a Si dangling bond (backed by three C) with added O near the interface of SiO2 on the polar faces of 4H-SiC, 0.8 Å into the 4H-SiC from interface 1, the Si face, (0001), of 4H-SiC against SiO2 by r2SCAN (remark: one site in one model; a lower structure may be missing; the passivant also bonds to other atoms; the defect moves or rebonds away from this site; the same calculation in HSE06 missed its lab check) -> (+1/-1) charge transition level above the VBM of 4H-SiC 0.08 eV